Simulation summary

a search for other structures (r2SCAN+U, from learned potentials' guesses) gives V3MoO6 (R3) an energy of the lowest competing structure found in a search relative to this crystal of -16 meV atom⁻¹.